We ran vdW-DF3-opt2 on Rb2KCu3Sb2 in R-3m and found that its enthalpy of formation is -0.20 eV per atom.